Computed values

monolayer TiOCl2 (NbOI2 type) (in a form with the cell's two metals shifted opposite ways, on its own relaxed lattice) was studied in DFT (PBEsol) (remark: not checked against measurements), where its E_tot − E_tot(polar) equals 2.69 meV per 8-atom cell.